Simulation summary

r2SCAN+rVV10 with HSE06 band edges run on Sb(0001) contact to single-layer SnO (remark: this method failed a lab check: a barrier's change between two contacts, against spectra) finished: n-SBH = 1.78 eV, p-SBH = 2.21 eV